Task: estimate the DFT-PBEsol result for the band of the rock of CH3 bonded to Si (the highest in wavenumber of 3 such; 3 modes per cell) at the reacting site after the step N-H* + SiMe3(NMe2) → N-SiMe3* + HNMe2 on α-cristobalite SiO₂(101) at a coverage of 4.9 NH₂ nm⁻² (1.6 nm² cell) (remark: not checked against measurements; one of several forms of this termination; the product may have lower forms; rough, from few k-points).
Answer: infrared band strength per cell, summed over the two in-plane axes 410 km/mol

Task: estimate the LAK on r2SCAN geometries result for an O atom (bonded to 1 In, 1 Ga and 2 Zn; 2.90 Å from the defect) (the higher in coupling of 2 such) at an O vacancy (charge 0; the missing O was bonded to 1 In, 1 Ga and 1 Zn; nearest metals Ga at 1.5 Å, Zn at 1.6 Å, In at 2.2 Å, Zn at 3.3 Å and Zn at 3.4 Å) in amorphous In-Ga-Zn oxide (In:Ga:Zn = 2:1:2) (remark: such values missed their lab check; a learned potential made the glass).
Answer: ¹⁷O quadrupole coupling C_Q (eQV_zz/h) 2.85 MHz

Q: What does DFT (r2SCAN) give for a F-on-O substitution next to the H interstitial (F_O–Hᵢ) in β-gallium sesquioxide (C2/m, No. 12) (charge 0, at a 3-fold site of O, C1 symmetry, local vibrational mode: the 3rd highest of 3, a bend or wag of H across its bonds to Ga and Ga)?
A: The fraction of the mode's kinetic energy localized on the defect's H atom is 0.92 and the fraction of the mode's kinetic energy localized on the defect's F atom is 0.03.

Q: What does one-shot HSE06 on r2SCAN+rVV10 orbitals and geometries give for a free-standing rock-salt (Fm-3m) ZnO(100) slab with 12 cation layers (bare) (remark: not checked against measurements; the k-mesh can miss a band edge)?
A: The depth of the bulk conduction band minimum below the mean vacuum level of the two faces is 3.54 eV.

Q: What does PBEsol ΔSCF on r2SCAN+rVV10 geometries give for a C atom (in C2H5; bonded to 2 H and C, and to Si of the surface) of reacted GaEt3 (split into C4H10Ga (on Si and Ti) and C2H5 (on Si and Ti)) on clean (001)-oriented C54 TiSi₂ surface (coverage 0.64 per nm²) (remark: not checked against measurements; the thin slab distorts; the surface is metastable, as it has a lower form; other products may be lower)?
A: The core-level C 1s binding-energy shift (relative to C bonded to 2 H, C and Ga in gaseous GaEt3, after adding the adsorbate-free surface's work function) is -1.44 eV.

Task: estimate the HSE06 on r2SCAN geometries result for an O atom (bonded to 2 In, 1 Ga and 1 Zn; 3.67 Å from the defect) at interstitial H (charge +1; as a hydroxyl; nearest metals Zn at 2.3 Å, In at 2.5 Å, Zn at 2.6 Å, Ga at 2.6 Å and Zn at 2.8 Å) in a-InGaZnO₄ (remark: such values missed their lab check; a learned potential made the glass).
Answer: ¹⁷O quadrupole coupling C_Q (eQV_zz/h) 3.46 MHz

Task: estimate the scalar-relativistic PBE0 result for the Sb + Lu system (two neutral atoms in free space) (lowest electronic state found, spin-unrestricted) (remark: unlike r2SCAN's).
Answer: difference between the numbers of majority- and minority-spin electrons at 1.4 Å 0.00

Task: estimate the hybrid DFT (HSE06) result for the B_Si–H complex near the Si(001)/SiO₂ interface (3.7 Å into the Si from interface 1) (remark: one site in one model; one charge is only metastable; the passivant doesn't stay bonded at the defect; its depth differs with its charge; this method missed its lab check).
Answer: ε(0/-1) − E_VBM, Si 1.32 eV and ε(-1/-2) − E_VBM, Si 1.42 eV

Task: estimate the r2SCAN+rVV10//rev-vdW-DF2 result for the reaction MoO(OH)Br2* → MoO2Br2* + H* on Si-terminated tetragonal MoSi2(112) (remark: the same calculation in rev-vdW-DF2 missed its lab check; the surface itself rearranges; the saddle is mainly another motion than the bond's breaking; further bonds break past the saddle).
Answer: intrinsic activation energy of the surface step, from the adsorbed reactant 1.28 eV

Q: What does r2SCAN with semicore states give for an In atom (bonded to 6 O at 2.11 to 2.34 Å) in amorphous mixed oxide of indium, gallium and zinc in the atomic proportions 2:2:1 (defect-free, quenched sample 7) (remark: such values missed their lab check, which had only other elements; a learned potential made the glass)?
A: The ¹¹⁵In NMR quadrupolar coupling parameter C_Q is 168 MHz.

Q: What does ωB97M-V//ωB97X-D3(BJ) give for gaseous SnCl2(NMe2) (name: dichloro(dimethylamido)tin) (remark: spin-contaminated)?
A: The energy change on structural relaxation of the cation after vertical ionization is -0.92 eV.

Task: estimate the transition-state theory on rev-vdW-DF2//r2SCAN+rVV10 result for the reaction PH2C(CH3)3(g) → PHC(CH3)3* + H* (dissociative adsorption) at the two atoms of one dimer (bare Ge and bare Ge) on otherwise H-terminated Ge(001)-(2×1) (2.56 nm² cell) (remark: r2SCAN+rVV10 missed its lab check on barriers).
Answer: log10(k/s⁻¹) from the adsorbed state at 300 °C 6.2, log10(k/s⁻¹) from the adsorbed state at 400 °C 7.2 and log10(k/s⁻¹) from the adsorbed state at 500 °C 7.9

Q: What does hybrid DFT (HSE06) give for V_O near the interface of SiO₂ and Si₃N₄, with SiO₂ on top (2.6 Å into the amorphous SiO2 from interface 2, at a site bonded to 2 Si) (remark: one site in one model; a metastable level; not converged with the cell's size; this method missed its lab check; includes rebonding)?
A: The offset ΔQ of the potential energy minima in the configuration coordinate diagram, +2/+1 is 8.4 amu^½ Å.

Task: estimate the ωB97X-D3(BJ) result for the gas-phase complex formed between TiBr₄ and CH₃CH(CH₃)OH before protolysis releases HBr and leaves Ti(CH₃CH(CH₃)O)Br₃ (singlet).
Answer: d(Ti–Br) for the bond broken by the reaction 2.38 Å, Ti-Br Mayer bond order (bond broken by the reaction) 1.05, d(H–O) for the bond broken by the reaction 0.97 Å, H-O Mayer bond order (bond broken by the reaction) 0.93, separation of the titanium and oxygen atoms between which the reaction forms a bond 2.17 Å and titanium-oxygen bond order from Mayer analysis for the bond that the reaction forms 0.33

Q: What does r2SCAN+rVV10//rev-vdW-DF2 give for RuH(PF₃)₄ on Ru(0001) (remark: the same calculation in rev-vdW-DF2 missed its lab check; a bond is so stretched that an adsorbate may be little more than its pieces; some starts fell apart, so it may be short-lived)?
A: The reaction energy to form it from solid ruthenium and gaseous HF, PH₃ and H₂ is -11.50 eV.

Task: estimate the DFT-PBEsol result for the band of the rock of CH3 bonded to Si (mixed with the antisymmetric Si-C stretch of CH3 bonded to Si; the 3rd highest in wavenumber of 3 such; 2 modes per cell) at the reacting site after the step SiMe3(NMe2) → SiMe3* + NMe2* on bare α-Al2O3(0001) (1.4 nm² cell) (remark: such values missed their lab check in r2SCAN+rVV10; the product may have lower forms).
Answer: intensity-weighted centroid of the harmonic frequencies 691 cm^-1